Computed values

Q: What does r2SCAN+D3(BJ)-ATM give for the Ba2AuCu (010) surface (#38) (9.1 Å film) (remark: doubtful)?
A: The DOS near EF (about ±0.2 eV) is 0.821 states/eV per atom.

Task: estimate the HSE06 hybrid DFT result for Ca2Al3Si4 (#4).
Answer: DOS near EF (about ±0.4 eV) 0.288 states/eV per atom

Task: estimate the PET-OMAD-S (machine-learned potential) result for a neutral In vacancy (V_In) in BaRuIn3 (#221) (40-atom cell, from the pure elements).
Answer: formation enthalpy 1.97 eV

Task: estimate the vdW-DF-C09 result for InAlP2 (#8) (remark: doubtful: it includes the strain energy of another functional's geometry).
Answer: enthalpy of formation -0.37 eV/atom

Q: What does DFT (PBEsol) give for a H-on-O substitution (H_O) in spinel Ni2GeO4 (1 in 16)?
A: The cell spin magnetic moment is 15 μB and the maximum atom-resolved spin moment is 1.569 μB.

Task: estimate the optB88-vdW result for a Sn-on-In substitution (Sn_In) in ZrPtPdIn (#216) (1 in 8).
Answer: DOS near EF (about ±0.4 eV) 0.570 states/eV per atom

Q: What does optB88-vdW give for ZrPdIn5 (#123) (remark: doubtful: it includes the strain energy of another functional's geometry)?
A: The enthalpy of formation is -0.19 eV/atom.

Task: estimate the HSE06+D3(BJ) result for a nanosheet of InSb2Se (#160) (3 layers).
Answer: DOS near EF (about ±0.2 eV) 0.332 states/eV per atom

Q: What does PET-OMAD-S (machine-learned potential) give for Sr2Sc2CuAgTe6 (Amm2)?
A: The bulk modulus B0 is 41 GPa.

Q: What does mBEEF give for the FrK2As (110) surface (#225) (8.8 Å film)?
A: The electron affinity χ is 2.49 eV.

Task: estimate the optB88-vdW result for the K2CuNbS4 (100) surface (#70) (6.9 Å film) (remark: doubtful: it includes the strain energy of another functional's geometry).
Answer: surface energy σ 1.12 J m⁻²

Task: estimate the PBEsol+DMFT result for neutral interstitial He (He_i) in ScNiF5 (#15) (28-atom cell) (remark: not the ground state).
Answer: largest screened d-shell local moment in the paramagnetic phase 1.927 μB and largest equal-time local magnetic moment of any d shell 1.946 μB

Task: estimate the PET-OMat-S (machine-learned potential) result for Nb11W (Immm) (remark: without LO-TO splitting).
Answer: highest optical phonon frequency at Γ 199 1/cm

Task: estimate the HSE06 hybrid DFT result for PtPd6Au2 (#12).
Answer: computed bandgap energy 0.00 eV

Q: What does r2SCAN meta-GGA give for the (111) surface of Hf2Ru6C (Fm-3m) (18.3 Å film)?
A: The surface energy σ is 2.72 J m⁻².

Q: What does PBEsol+DMFT give for CaFePN (#129)?
A: The largest screened d-shell local moment in the paramagnetic phase is 0.156 μB, the largest equal-time local magnetic moment of any d shell is 1.612 μB and the quasiparticle mass renormalization is 1.272.

Task: estimate the r2SCAN meta-GGA result for the ScCoGe (10-10) surface (#189) (16.5 Å film).
Answer: electron work function 3.59 eV

Q: What does rVV10 give for a nanosheet of Li2ReBr6 (#162) (1 layer) (remark: not the ground state)?
A: The total magnetic moment per atom is 0.33 μB/atom.

Q: What does HSE06 hybrid DFT give for the La2RhPdGe4 (110) surface (#38) (4.6 Å film) (remark: doubtful: it includes the strain energy of another functional's geometry)?
A: The surface energy σ is 1.21 J m⁻².

Q: What does r2SCAN meta-GGA give for a neutral Si vacancy in Zr6CoSi2 (P31m) (27-atom cell)?
A: The average nearest-neighbor outward relaxation at the defect site is 0.051 Å and the maximum displacement of a host atom from its unrelaxed position is 0.096 Å.

Q: What does PET-OMat-S (machine-learned potential) give for ZrIrNiAl (F-43m)?
A: The enthalpy of formation is -0.75 eV/atom.

Task: estimate the DFT (PBEsol) result for a Fe-on-Pd substitution (Fe_Pd) (site 2 of 2) in Pd2Al (#62) (1 in 16).
Answer: DOS near EF (about ±0.4 eV) 0.440 states/eV per atom, spin polarisation near the Fermi level -20.48 %, cell spin magnetic moment 2.907 μB and maximum atom-resolved spin moment 2.640 μB

Task: estimate the r2SCAN meta-GGA result for a Nb-on-Mo substitution (Nb_Mo) in ScHfMo4 (#216) (1 in 16).
Answer: cell parameter a 7.573 Å, mean dopant–neighbour distance over the 6 closest atoms 2.705 Å and change in average atomic volume 0.667 %

Q: What does DFT (PBEsol) give for the (11-20) surface of W2MoN3 (P-6m2) (4.3 Å film)?
A: The average nearest-neighbor distance is 2.075 Å, the slab thickness between the outermost nuclei is 2.685 Å and the shortest interatomic contact is 2.037 Å.